Calculated properties

At the PBE level, CdZnSSe in Pmm2 shows a CBM effective mass of 0.11 m0.
According to PBE+D3(BJ), PbSnAs2 in R3m (+1.6% biaxial strain in the (0001) plane, other dimensions held) has an E_strain of 3.902 meV/atom and a mean in-plane stress σ_∥ (positive = tensile) of 1.249 GPa.
According to LDA, orthorhombic intermetallic PdNi in No. 59 (FM spin arrangement) has a N(E) within ~0.4 eV of E_F of 1.520 states/eV per atom, a spin polarization near E_F of -50.98 % and a largest single-site spin moment (m_max) of 0.742 μ_B.
At the PBEsol level, tetragonal ordered Cs0.5Rb0.5I in No. 123 shows a static dielectric constant of 8.6.
At the PBE level, orthorhombic yttrium gallium aluminum nitride YGaAlN3 in No. 44 (using the ScGaAlN3 cell parameters) shows a wavenumber of the lowest-lying optical phonon at the Brillouin zone centre (negative if imaginary) of -139.7 cm^-1, a ⟨ε_∞⟩ of 7.749 and a directionally averaged long-wavelength refractive index of 2.784.
At the PET-OMat-S (machine-learned potential) level, La2Co3Cu3 in Pmmm (+2.4% biaxial strain in the (001) plane) shows an E_strain of 6.892 meV/atom and a mean in-plane stress σ_∥ (positive = tensile) of 2.656 GPa.
At the PBEsol level, rhombohedral AgBrFNa in No. 160 (remark: doubtful) shows a static dielectric constant of 11.4.
According to revPBE, WGeSi in I4mm has a N(E) within ~0.2 eV of E_F of 0.179 states/eV per atom and an average band velocity magnitude at E_F of 4.682 10⁵ m/s.